Formula & Space group & System & Theory & Result \\
\hline
ordered Sn0.5Si0.5O2 & #65 & P = 5 GPa & HSE06 hybrid DFT & calculated Eg (direct) 4.483 eV \\
Cs3SO4F & P-43m & - & HSE06 hybrid DFT & enthalpy of formation -2.14 eV/atom \\
Ca2MgTe2S & #71 & - & SevenNet-0 (machine-learned potential) & isotropic shear modulus μ (Hill approximation) 22.04 GPa; modulus of elasticity (Hill average) 56.50 GPa; ν_VRH 0.281; isotropic aggregate VP 4.342 km/s; speed of sound (shear waves, polycrystal) 2.394 km/s; Debye temperature derived from elastic moduli 261.0 K \\
beryllium silicon nitride & #122 & - & DFT (PBEsol) & static dielectric constant ε0 8.8 \\
Rb2KIrCl6 & I4/m & - & DFT (PBEsol) & calculated Eg (direct) 1.985 eV \\
HfTa2W3 & P-3m1 & - & r2SCAN+SOC & V/N 17.2 A^3/atom \\
Cd4SeTe3 & Pm & - & HSE06 hybrid DFT & calculated band gap 1.33 eV \\
Co4NbV3 & #139 & - & PET-OMat-S (machine-learned potential) & speed of sound (shear waves, polycrystal) 2.828 km/s; Debye temperature derived from elastic moduli 409.8 K \\